Calculated properties

Na₂InGaS₄ in I-42m / GGA-PBEsol / static dielectric constant 7.6
Sr₂CP₂ClBr in Cm / GGA-PBEsol / static dielectric constant 10.9